Calculated properties

## carborundum (SiC) in P6_3mc, No. 186, Zr on Si's site at the stacking fault (4,1) on (0001), 4H stacking, Zhdanov indices ordered towards the Si face, total charge 0 e
PBEsol on rescaled r²SCAN geometries (VASP) results
remark: not checked against measurements
ΔE_seg = E(site nearest fault plane) − E(bulk cubic site): 0.180 eV
segregation energy E_seg from the bulk cubic (k) site to the most favourable site near the fault (negative for binding): 0.010 eV

## B in place of one Co atom 0.9 Å below the Co/Si-terminated CoSi(100) surface, B relaxes off the site
rev-vdW-DF2 results
remark: this method missed its lab check on pure metals
E_seg (vs. equivalent site 4.3 Å deep, negative when this site is preferred): -0.97 eV

## ruthenium metal (Ru) in P6_3/mmc, No. 194, Be on Ru's site at the I1 stacking fault on (0001)
r2SCAN results
remark: not checked against measurements; the reference site may not be converged
segregation energy at the site closest to the fault plane (negative = bound): -0.129 eV
ΔE_seg (most favorable site near the fault, negative = segregation favored): -0.164 eV

## aluminium nitride (AlN) in P6_3mc, No. 186, Si on Al's site at the inversion domain boundary of the type IDB* on (10-10), in the q = +1 charge state
r2SCAN results
remark: not checked against measurements
segregation energy at the site closest to the fault plane (negative = bound): 0.035 eV
ΔE_seg (most favorable site near the fault, negative = segregation favored): -0.096 eV

## Cu in Fm-3m, Os on Cu's site at the top of the slip by 1/6[11-2] on (111)
r2SCAN results
remark: not checked against measurements
segregation energy at the site closest to the fault plane (negative = bound): 0.029 eV
ΔE_seg (most favorable site near the fault, negative = segregation favored): -0.011 eV
Δγ per 1% of sites (dilute random solution estimate): 2.0 mJ/m²